Computed values

[HSE06 ΔSCF on r2SCAN+rVV10 geometries] bare Si(100) p(2×2) surface with tilted dimers, C atom (bonded to H and 2 C) of intact adsorbed hexafluoroacetylacetone (enol), surface coverage 0.85 nm⁻² (remark: its lab check passed, but had no case like this; less sure, as electrons probably drifted into a level that the hole pulls down): C 1s core-level binding energy (CLBE, from the surface's pre-adsorption vacuum level, aligned to one measured peak) = 289.79 eV
[optB88-vdW//rev-vdW-DF2] reaction Ti(cyclo[CCHCHCHCH])(Cp)* → Ti(Cp)* + cyclo[CCHCHCHCH]* on Si-terminated TiSi(210) (axes b < c < a) (remark: the same calculation in rev-vdW-DF2 missed its lab check): forward barrier Ea,fwd, referenced to the adsorbed reactant = 0.37 eV
[r2SCAN+rVV10] a-Ta₂O₅ (4.7 OH/nm²), H2 adsorbed on a full inhibitor layer of acetylacetone (enol) (bound by Hacac + OH* → C5H7O2* + H2O; 3.1 per nm²), 1.27 nm² surface unit cell (remark: this method missed its lab check on layers' densities and losses; one patch of a glass that a learned potential made; the slab has a lower form): energy change on adsorption of the intact molecule (negative if bound) = -0.10 eV
[HSE06 on r2SCAN geometries] extra In atom in amorphous SiOₓ with x = 1.5, charge state +1, averaged over cells (remark: not checked against measurements; the glass is a bond-switching model): migration energy barrier to a distance of 10 Å, referenced to the lowest site = 1.50 eV
[LAK on r2SCAN geometries] amorphous In-Ga-Zn-O (In:Ga:Zn = 1:3:6), In atom (neighbours O at 2.17, 2.17, 2.19, 2.21, 2.21 and 2.25 Å; nearest metal Zn at 2.96 Å; 7.25 Å from the defect) at an O vacancy (charge +1; the missing O was bonded to 2 Ga and 1 Zn; nearest metals Ga at 1.8 Å, Zn at 2.2 Å, Ga at 2.3 Å, Zn at 3.1 Å and Ga at 3.1 Å) (remark: not checked against measurements; a learned potential made the glass; it may ionize in a larger cell; the isotropic part lacks core polarization; this form is never the stable one in HSE06): isotropic part of the ¹¹⁵In hyperfine tensor = 28.8 MHz, principal ¹¹⁵In hyperfine coupling constant of least magnitude = 28.7 MHz, ¹¹⁵In HFCC (intermediate-magnitude principal component) = 28.9 MHz, strongest principal hyperfine coupling to the indium-115 nucleus = 28.9 MHz
[PBE0-D3(BJ)/SMD//B3LYP-D4] aqueous cleavage of the Si-F bond of Si(OSiH3)(OH)2-F (a cluster model of fluorinated SiO2) by OH⁻, microsolvated by 3 extra waters, 1 mol/L etchant, associative route (remark: this method missed its lab check; the change with temperature is unreliable): base-10 logarithm of the per-bond Eyring rate in s⁻¹ at 80 °C and an etchant concentration of 1 mol L⁻¹ = 4.7
[rev-vdW-DF2 on r2SCAN+rVV10 geometries] amorphous Al3O3N, one H2O molecule, at one cell's lowest site, centred 2.27 Å from the nearest atom of the undisturbed glass, closest contact H to O 1.58 Å (remark: not checked against measurements; a learned potential made the glass; for the intact gas, which may also react with the glass): gas insertion energy E_ins (w.r.t. the free gas, negative for binding) = -0.52 eV
[transition-state theory on rev-vdW-DF2//r2SCAN+rVV10] amorphous TiO2 with 4.1 OH per nm², Mo(CO)6 adsorbed, 1.46 nm² cell, gas at 10 Pa (remark: not checked against measurements; one patch of a glass that a learned potential made): common logarithm of the fraction of sites occupied by the intact molecule at equilibrium at 250 °C, disregarding reactions = -8.7
[HSE06 on r2SCAN geometries] BeO (P63mc), slip by [0001] on (10-10), between atomic planes 1.55 Å apart (remark: not checked against measurements; a relaxation didn't converge; the crystal came apart on this path, so it's no barrier to slip): unstable SFE with out-of-plane relaxation only = 3672 mJ/m²
[scalar-relativistic r2SCAN] isolated system of one neutral manganese atom and one neutral gold atom, zero of energy at infinitely separated atoms, lowest electronic state obtained (remark: not checked against measurements): V(r = 0.3 Å) = 10830.9 eV, V(r = 0.35 Å) = 7182.7 eV, V(r = 0.4 Å) = 4876.4 eV, V(r = 0.45 Å) = 3423.4 eV, V(r = 0.5 Å) = 2471.7 eV, V(r = 0.6 Å) = 1343.7 eV
[DFT-r2SCAN] polar orthorhombic (Pca21) Hf0.5Zr0.5O2 with Ga on 6.25% of the cation sites and F on 3.12% of the anion sites, stress-free, one quasi-random Hf15Zr15Ga2O62F2 cell (remark: not checked against measurements): a = 5.283 Å, b lattice parameter = 5.040 Å, lattice constant c = 5.070 Å
[HSE06 on r2SCAN geometries] amorphous In-Ga oxide (In:Ga = 1:1), O atom (bonded to 2 In and 2 Ga at 1.87 to 2.54 Å), defect-free, quenched sample 1 (remark: such values missed their lab check; a learned potential made the glass): ¹⁷O quadrupole coupling constant (C_Q) = 3.92 MHz
[RPBE on r2SCAN+rVV10 geometries] a shorted capacitor of tetragonal (P4mm) BaTiO3 (001) between Fe(001) electrodes, 17 cation planes thick, ending in TiO2, bcc Fe strained to fit the film, abrupt single-domain model (remark: the same calculation in r2SCAN+rVV10 missed its lab check; carriers spilled into the film in r2SCAN+rVV10, so barriers and fields reflect a pinned band edge, not the interface; includes any change in the interface's bonding): ΔΦB for electrons (P away from electrode − P toward electrode) = 0.28 eV
[r2SCAN+rVV10] bare (0001) face of ruthenium, reaction Hf(NMe2)4 → C8H23HfN4* + H* (by C-H scission; Hf(NMe2)4 = tetrakis(dimethylamido)hafnium) at a full inhibitor layer of trimethoxy(propyl)silane (bound by Si(nPr)(OMe)3 → SiC6H15O3* + ½ H2; 1.9 per nm²), less one molecule per cell,, 1.57 nm² surface unit cell (remark: not checked against measurements): reaction energy from the separated reactants to the adsorbed products = -2.55 eV
[r2SCAN+rVV10] t-phase ZrO₂ (P42/nmc) with 3.12% Ba (cation-site basis) and 1.56% compensating O vacancies (O-site basis), coherent with the (111) plane of the polar phase at -3% biaxial strain, in its own most stable orientation, one SQS supercell (Zr₃₁BaO₆₃) (remark: the tetragonal cell is distorted, and is tetragonal only on average): CN_eff(Ba) = 7.2, average bond length of Ba = 2.584 Å, CN_eff(Zr) = 6.3, average bond length of Zr = 2.134 Å, CN_eff(O) = 3.2, average bond length of O = 2.138 Å
[r2SCAN+rVV10] 1,2,4-triazole adsorbed on diamond(100)-(2×1), with one H on each dimer atom, coverage 0.99 × 10¹⁴ cm⁻², molecular state: adsorbate net charge from Bader analysis = 0.00 e, adsorbate-induced shift of the vacuum level = 0.05 eV